At the LDA on r2SCAN+rVV10 geometries level, a free-standing (110) film of 4 cation layers cut from anatase (I41/amd) TiO2 (bare) (remark: not checked against measurements; these methods wrongly put other TiO2 phases below rutile) shows a total energy referenced to the bulk rutile structure (space group P42/mnm) of 966.6 meV per cation and an energy of the parent bulk crystal relative to bulk rutile (P42/mnm) of -35.8 meV per cation.